Within DFT-HSE06, HfZrTi2O8 in P422, No. 89 (remark: doubtful: it includes the strain energy of another functional's geometry) is found to have an energy of mixing from HfTiO4 and ZrTiO4 in the P4/nbm structure of 0.328 meV/atom.